We ran HSE06 ΔSCF on r2SCAN+rVV10 geometries on a C atom (in C11H24HfN3; bonded to 3 H and N; one of 6 alike) of reacted HfCp(NMe2)3 (split into C9H17HfN2 (on O) and C2H7N (with H from the slab, with no bond to the surface)) on amorphous HfO<sub>2</sub> surface with OH at an areal density of 6.7 nm⁻² (coverage 0.84 per nm²) (remark: its lab check passed, but had no case like this; one small patch, and a learned potential made the glass; other products may be lower) and found that its binding energy E<sub>b</sub> of the carbon 1s level with respect to the vacuum level of the surface without adsorbates (calibrated to one measured line) is 289.38 eV.

We ran r2SCAN ΔSCF on r2SCAN+rVV10 geometries on a C atom (in a molecule with no bond to the surface; bonded to 2 C and S) of intact adsorbed PhSH on α-cristobalite SiO2(101) with 4.9 single silanols per nm² (coverage 0.61 per nm²) (remark: its lab check passed, but had no case like this) and found that its binding energy E<sub>b</sub> of the carbon 1s level with respect to the vacuum level of the surface without adsorbates (calibrated to one measured line) is 291.15 eV.

We ran RPBE ΔSCF on r2SCAN+rVV10 geometries on a C atom (in C4O4W; bonded to O and W; one of 3 alike) of reacted W(CO)6 (split into C4O4W (on Ir) and 2 × CO (on Ir)) on clean Ir(111) surface (coverage 0.98 per nm²) (remark: its lab check passed, but had no case like this; other products may be lower) and found that its binding energy of the C 1s photoemission line (zero at the Fermi level, calibrated using one measured line) is 285.30 eV.

When a C atom (in C9H9O3Ru; bonded to 3 C and Ru, and to Ru of the surface) of the adsorbed product of the step Ru(dmbd)(CO)3 → C9H9O3Ru* + H* (Ru(dmbd)(CO)3 dissociates at a C-H bond of one of the diene's methyls; dmbd = 2,3-dimethylbutadiene) on clean Ru(0001) surface (coverage 0.99 per nm²) is calculated with RPBE ΔSCF on r2SCAN+rVV10 geometries (remark: its lab check passed, but had no case like this; the product may have lower forms), the binding energy of the C 1s photoemission line (zero at the Fermi level, calibrated using one measured line) is 285.02 eV.

When a C atom (bonded to H, N and C; one of 2 alike) of intact adsorbed pyridine on amorphous InGaZnO<sub>4</sub> surface with OH at an areal density of 6.9 nm⁻² (coverage 0.86 per nm²) is calculated with PBEsol ΔSCF on r2SCAN+rVV10 geometries (remark: its lab check passed, but had no case like this; one small patch, and a learned potential made the glass; the surface is metastable, as it has a lower form; a bond of the surface opens), the binding energy E<sub>b</sub> of the carbon 1s level with respect to the vacuum level of the surface without adsorbates (calibrated to one measured line) is 290.91 eV.

When a C atom (bonded to 3 H and O; one of 4 alike) of intact adsorbed Hf(OMe)4 on hydroxylated α-Al<sub>2</sub>O<sub>3</sub>(0001) surface with 15.3 bridging OH groups per nm² (coverage 0.73 per nm²) is calculated with HSE06 ΔSCF on r2SCAN+rVV10 geometries (remark: its lab check passed, but had no case like this), the binding energy E<sub>b</sub> of the carbon 1s level with respect to the vacuum level of the surface without adsorbates (calibrated to one measured line) is 289.91 eV.

When a C atom (in C4H12NSi; bonded to 2 H, N and C; one of 2 alike) of the adsorbed product of the step O-H* + SiH2(NEt2)2 → O-SiH2(NEt2)* + HNEt2 on hydroxylated (-111) face of monoclinic-phase ZrO<sub>2</sub> bearing 4.5 bridging OH groups per square nanometer (coverage 0.75 per nm²) is calculated with PBEsol ΔSCF on r2SCAN+rVV10 geometries (remark: its lab check passed, but had no case like this; the product may have lower forms), the binding energy E<sub>b</sub> of the carbon 1s level with respect to the vacuum level of the surface without adsorbates (calibrated to one measured line) is 290.68 eV.

When a C atom (in C3H9Si; bonded to 3 H and Si) of the adsorbed product of the step SiMe3(NMe2) → SiMe3* + NMe2* on clean Mo(110) surface (coverage 0.89 per nm²) is calculated with PBEsol ΔSCF on r2SCAN+rVV10 geometries (remark: its lab check passed, but had no case like this; the product may have lower forms), the binding energy of the C 1s photoemission line (zero at the Fermi level, calibrated using one measured line) is 283.97 eV.

We ran PBEsol ΔSCF on r2SCAN+rVV10 geometries on a C atom (in C9H24HfN3; bonded to 3 H and C; one of 3 alike) of the adsorbed product of the step O-H* + Hf(NEtMe)4 → O-Hf(NEtMe)3* + HNEtMe on Ge(100)-(2×1) with one OH and one H coadsorbed on each dimer in a non-alternating arrangement along the row (coverage 0.78 per nm²) (remark: its lab check passed, but had no case like this; the product may have lower forms) and found that its binding energy E<sub>b</sub> of the carbon 1s level with respect to the vacuum level of the surface without adsorbates (calibrated to one measured line) is 289.63 eV.

When a C atom (bonded to 3 H and C; one of 2 alike) of intact adsorbed HNEt2 on clean (100) surface of silicon with p(2×2) ordering of buckled dimers (coverage 0.85 per nm²) is calculated with HSE06 ΔSCF on r2SCAN+rVV10 geometries, the binding energy E<sub>b</sub> of the carbon 1s level with respect to the vacuum level of the surface without adsorbates (calibrated to one measured line) is 290.65 eV.

We ran PBEsol ΔSCF on r2SCAN+rVV10 geometries on a C atom (bonded to H and 2 C, and to Rh of the surface; one of 2 alike) of intact adsorbed MgCp2 on clean Rh(111) surface (coverage 1.01 per nm²) (remark: its lab check passed, but had no case like this; partly dissociated, with a bond stretched by over 18%; at best metastable, as a reacted form is lower) and found that its binding energy of the C 1s photoemission line (zero at the Fermi level, calibrated using one measured line) is 284.05 eV.

We ran PBEsol ΔSCF on r2SCAN+rVV10 geometries on a C atom (bonded to 2 C and N) of intact adsorbed aniline on bare GaN(10-10) surface (coverage 1.01 per nm²) (remark: its lab check passed, but had no case like this; less sure, as electrons probably drifted into a level that the hole pulls down) and found that its binding energy E<sub>b</sub> of the carbon 1s level with respect to the vacuum level of the surface without adsorbates (calibrated to one measured line) is 291.40 eV.